{"formula": "tetragonal ordered K0.5Na0.5TaO3", "sg": "P4/mmm, no. 123", "xc": "HSE06@PBE", "computed smallest direct gap [eV]": 4.126}